First-principles data

Task: estimate the MS2 result for the (110) surface of zinc-blende AlAs in F-43m (18.2 Å film) (remark: doubtful: it includes the strain energy of another functional's geometry).
Answer: surface energy 0.89 J/m2

Q: What does vdW-DF-cx give for a (010)-oriented surface of GaCoNa2O4 in C2/m (4.4 Å film) (remark: doubtful: it includes the strain energy of another functional's geometry)?
A: The surface energy is 1.70 J/m2.

Q: What does vdW-DF-cx give for a (11-20)-oriented surface of δ′-NbN (7.5 Å film) (remark: doubtful: it includes the strain energy of another functional's geometry)?
A: The surface energy is 3.23 J/m2.

Q: What does DFT (PBEsol) give for a (001)-oriented surface of FeSi-type MnSi (6.8 Å film) (remark: doubtful: it includes the strain energy of another functional's geometry)?
A: The surface energy is 2.44 J/m2.

Q: What does SevenNet-0 (machine-learned potential) give for a (100)-oriented surface of CuCoSi2 in Pmn21 (6.8 Å film)?
A: The surface energy is 1.24 J/m2.

Q: What does DFT-LDA give for the (001) surface of Ta2NbC3 in Immm (14.3 Å film) (remark: doubtful: it includes the strain energy of another functional's geometry)?
A: The surface energy is 3.84 J/m2.

Task: estimate the BLYP result for a (001)-oriented surface of ReSTe in F-43m (10.2 Å film) (remark: doubtful: it includes the strain energy of another functional's geometry).
Answer: surface energy 0.28 J/m2

Task: estimate the PET-MAD-S 1.6 (machine-learned potential) result for a (11-20)-oriented surface of BiAu2In in P-6m2 (8.8 Å film).
Answer: surface energy 0.62 J/m2

Q: What does DFT (PBE) give for a (110)-oriented surface of Ti2Zr2HfN5 in I4/mmm (8.9 Å film)?
A: The surface energy is 1.30 J/m2.

Q: What does r2SCAN+D4 give for a (001)-oriented surface of rutile-type SiO2 (8.1 Å film) (remark: doubtful: it includes the strain energy of another functional's geometry)?
A: The surface energy is 3.13 J/m2.
In the lab, SiO2 (amorphous) shows a mean surface energy of 0.259 J/m² (296 K, surface in air, HF solution calorimetry).

Task: estimate the PET-OMat-S (machine-learned potential) result for a (11-20)-oriented surface of VHfN2 in P-6m2 (8.9 Å film).
Answer: surface energy 1.34 J/m2

Task: estimate the PET-MAD-S 1.6 (machine-learned potential) result for a (10-10)-oriented surface of wurtzite InN in P63mc (12.4 Å film).
Answer: surface energy 1.40 J/m2

Task: estimate the r2SCAN meta-GGA result for a (11-20)-oriented surface of NbScC2 in R-3m (4.8 Å film).
Answer: surface energy 3.36 J/m2

Task: estimate the MEAM (force field) result for a (11-20)-oriented surface of Bh PtCo in P-6m2 (9.4 Å film).
Answer: surface energy 2.31 J/m2

Task: estimate the CHGNet 0.3.0 (machine-learned potential) result for the (001) surface of Cu in Fm-3m (14.5 Å film).
Answer: surface energy 1.02 J/m2
Measurements on Cu (Fm-3m) find a mean surface energy of 1.75 J/m² (in ultra high vacuum or helium).

Q: What does DFT-LDA give for a (11-20)-oriented surface of AlInN2 in P3m1 (9.8 Å film)?
A: The surface energy is 1.64 J/m2.

Q: What does DFT (PBE) give for the (110) surface of zinc-blende BP in F-43m (11.3 Å film)?
A: The surface energy is 1.96 J/m2.

Task: estimate the DFT (PBE) result for the (110) surface of Ru2PtCoAl2 in P4mm (6.2 Å film).
Answer: surface energy 1.91 J/m2

Task: estimate the optB88-vdW result for a (110)-oriented surface of AlGaN2 in P4/mmm (16.6 Å film) (remark: doubtful: it includes the strain energy of another functional's geometry).
Answer: surface energy 1.26 J/m2

Task: estimate the PET-MAD-S 1.6 (machine-learned potential) result for a (11-20)-oriented surface of Ga3P2Sb in P3m1 (6.0 Å film).
Answer: surface energy 0.68 J/m2

Q: What does PET-OMAD-S+D3(BJ) (machine-learned potential) give for a (100)-oriented surface of Ga5P2As3 in Imm2 (7.9 Å film)?
A: The surface energy is 1.02 J/m2.

Q: What does PET-MAD-S 1.6 (machine-learned potential) give for a (11-20)-oriented surface of HgKAs in P63/mmc (6.8 Å film)?
A: The surface energy is 0.38 J/m2.

Task: estimate the DFT (PBE) result for a (110)-oriented surface of NbTiSi4 in F222 (6.3 Å film).
Answer: surface energy 2.37 J/m2

Task: estimate the DFT (PBE) result for the (0001) surface of HfC in P63/mmc (11.6 Å film).
Answer: surface energy 1.62 J/m2
As measured, HfC (phase not stated) has a mean surface energy of 2.13 J/m² (1723 K, multiphase equilibrium).

Q: What does DFT (PBEsol) give for a (010)-oriented surface of CoScSi in Pnma (4.0 Å film)?
A: The surface energy is 2.13 J/m2.

Task: estimate the SevenNet-0 (machine-learned potential) result for a (0001)-oriented surface of beta-Sn3N4 (6.9 Å film).
Answer: surface energy 1.39 J/m2

Task: estimate the AM05 result for a (100)-oriented surface of ZrHfO4 in Cmmm (13.7 Å film) (remark: doubtful: it includes the strain energy of another functional's geometry).
Answer: surface energy 0.97 J/m2

Task: estimate the r2SCAN+SOC result for the (010) surface of W3Mo in Cmmm (6.7 Å film).
Answer: surface energy 3.50 J/m2

Q: What does PET-OMat-S+D3(BJ) (machine-learned potential) give for a (010)-oriented surface of ZnCdSe2 in Pmc21 (7.2 Å film)?
A: The surface energy is 0.44 J/m2.

Task: estimate the DFT (PBEsol) result for a (11-20)-oriented surface of CuLiClBr in P3m1 (7.8 Å film).
Answer: surface energy 0.10 J/m2

Task: estimate the r2SCAN meta-GGA result for the (11-20) surface of SrGeTeS6 in P312 (12.7 Å film) (remark: doubtful: it includes the strain energy of another functional's geometry).
Answer: surface energy -0.56 J/m2

Q: What does DFT (PBEsol) give for a (110)-oriented surface of AlPdLi2 in F-43m (6.5 Å film) (remark: doubtful: it includes the strain energy of another functional's geometry)?
A: The surface energy is 1.08 J/m2.